{"compound": "MoF6 adsorbed on Mo(110) precovered with 3.6 C2H5 per nm²", "system": "1.12 nm² cell", "method": "rev-vdW-DF2", "remark": "this method missed its lab check on clean surfaces; the layer rearranges into a higher form than its reference, and a lower one may exist; it binds differently on the clean surface", "change in adsorption energy from the clean surface (positive if weaker) [eV]": -0.46}
{"compound": "atomic O adsorbed on Ru(0001) precovered with 1.3 dmpd per nm²", "system": "1.59 nm² cell, dmpd: 2,4-dimethylpentadienyl", "method": "RPBE//rev-vdW-DF2", "remark": "the same calculation in rev-vdW-DF2 missed its lab check on clean surfaces; the clean surface's cell may differ in width", "change in adsorption energy from the clean surface (positive if weaker) [eV]": 0.03}